Calculated properties

When Hf$_{0.5}$Zr$_{0.5}$O$_2$ with the monoclinic P21/c crystal structure (clamped to the polar phase's (001) plane at -2% biaxial strain, in its own lowest orientation, one quasi-random Hf16Zr16O64 cell) is calculated with DFT (LDA) (remark: not checked against measurements), the mean static dielectric constant at fixed strain is 17.6, the static relative permittivity perpendicular to the film plane, strain held fixed, long axis along the normal and twofold axis lying in the plane is 14.9, the mean electronic dielectric constant is 5.18, the smallest principal static relative permittivity, strain-clamped is 14.7, the intermediate principal value of the clamped static dielectric tensor is 18.4 and the maximum principal value of the clamped static dielectric tensor (constant strain) is 19.7.

When the gas-phase reaction VCl3(SH) → VCl3 + SH is calculated with ωB97M-V//PBE0-D3(BJ) (remark: not checked against measurements; unsure, as CCSD(T) disagrees), the bond dissociation enthalpy (BDE) at 298 K is 198.2 kJ mol⁻¹, the ΔG (298 K, 1 bar) is 154 kJ mol⁻¹, the ΔG (500 K, 1 bar) is 125 kJ mol⁻¹ and the ΔG (700 K, 1 bar) is 96 kJ mol⁻¹.

We ran r2SCAN+rVV10 on a Cl atom (in Cl2In; bonded to In, and to Si of the surface) of reacted InCl3 (split into Cl2In (on Co and Si) and Cl (on Co and Si)) on clean Si-Co-Si trilayer-terminated CoSi$_2$(111) (coverage 0.91 per nm²) (remark: other products may be lower) and found that its length of the Cl–In bond is 2.77 angstrom, its Cl–Si bond length to the surface is 2.21 angstrom and its Δz above the uppermost heavy atom of the adsorbate-free surface is 2.1 angstrom.

When the $\mathrm{K_{Al}}$ defect in AlN is calculated with r2SCAN with HSE06 band edges + a polaron self-interaction correction, the zero-phonon line (ZPL) for electron capture at q = -1 is 3.03 eV, the Franck–Condon shift for electron capture at charge -1 is 0.80 eV, the mean phonon energy E$_{ph}$ for capture of an electron by the -1 charge state is 76 meV, the lower bound on the Huang–Rhys factor S for electron capture in charge state -1 is 10.6, the classical nonradiative multiphonon (NMP) barrier for electron capture in charge state -1 is 1.56 eV and the 300 K emission peak width (FWHM) for capture of a CBM electron by the -1 charge state is 0.61 eV.

We ran PBEsol on HSE06 geometries on interstitial C in zinc-blende GaAs (F-43m) (charge 0, spin 1, about Cs symmetry, nucleus: As with 4 Ga at 2.42 to 2.46 Å, 4.92 Å from the atom with the most spin, mean of 2 alike) and found that its ⁷⁵As nuclear quadrupole coupling constant is 14.4 MHz and its local spin population from Voronoi analysis is 0.038 electrons.

When the reaction O-[C3H9Si]* + InCp → O-In* + [C3H9Si]C5H5 (InCp = (cyclopentadienyl)indium) at a full inhibitor layer of (dimethylamino)trimethylsilane (bound by SiMe3(NMe2) + H* → SiC3H9* + C2H7N; 2.8 per nm²), less one molecule per cell, on amorphous SiO$_2$ with 4.1 OH/nm² (1.45 nm² cell) is calculated with r2SCAN+rVV10 (remark: one patch of a glass that a learned potential made; the slab has a lower form), the net Bader charge of the reacting O atom at the TS is -1.61 e, the net Bader charge of the reacting Si atom at the TS is 2.82 e, the net Bader charge of the reacting In atom at the TS is 0.74 e and the net Bader charge of the reacting C atom at the TS is -0.32 e.

We ran RPBE//rev-vdW-DF2 on BO* → B* + O* on Al/Ir-terminated IrAl(110) and found that its energy barrier for the surface reaction from the adsorbed initial state is 1.96 eV.

When the etch reaction 1/2 La2O3(s) + 3 HCOOH(g) → La(HCOO)3(g) + 1.5 H2O(g) of La$_2$O$_3$(s) (P-3m1) is calculated with ωB97M-V//r2SCAN+rVV10 (remark: only r2SCAN+rVV10 has a lab check's verdict), the energy change of the overall reaction per etched atom is 0.20 eV.